Calculated properties

- o-HfO₂ (Pca2₁), W substitutional on Hf (W_{Hf}), net spin 3 μB at charge -1 and 2 μB at charge -2: DD-r²SCAN (remark: one charge is never the lowest (negative U)) generalised configuration coordinate offset ΔQ between the -1 and -2 charge states 4.74 amu^½ Å, largest single-atom relaxation between charge states -1 and -2 0.33 Å
- α-cristobalite SiO₂ cut along the (101) plane and hydroxylated to 4.9 Q³ Si–OH groups per nm², etch step (*CH2)2(*O)SiF + HF(g) + NH3(g) → (*CH2)2SiF2 + *OH + NH3(g) (HF breaking the Si-O back bond, with NH3 as the proton's relay; CH2 in place of two of the site's O neighbours), 1.63 nm² cell: r²SCAN+rVV10 equilibrium length of the product's new Si-F bond 1.61 Å, equilibrium length of the product's new O-H bond 0.97 Å
- cubic AlAs, Al antisite on the As site (Al_{As}), net spin 1 μB at charge -1 and 0 μB at charge -2: DFT (r2SCAN) (remark: such values missed their lab check) relaxation energy in charge state -1, from the equilibrium geometry of charge state -2 0.24 eV, SHR in charge state -1, from the geometry of charge state -2 12, effective vibrational quantum ħΩ at charge -1 along the generalized coordinate Q between charge states -1 and -2 18 meV, relaxation energy in charge state -2, from the equilibrium geometry of charge state -1 0.23 eV, SHR in charge state -2, from the geometry of charge state -1 12, effective vibrational quantum ħΩ at charge -2 along the generalized coordinate Q between charge states -1 and -2 17 meV
- single Ta atom adsorbed on the Al(111) surface at a biaxial tensile strain of 1.5%: r²SCAN+rVV10 (remark: the adatom is metastable, as it's lower once it enters or rearranges the surface) shortest adatom–Al bond length at the global-minimum site 2.53 Å, height above the topmost atom of the clean surface at the most stable adsorption site 1.78 Å, QTAIM (Bader) charge at the minimum-energy site -1.44 e, magnitude of the adatom's Hirshfeld magnetic moment (spin only) at the lowest-energy site 0.93 Bohr magnetons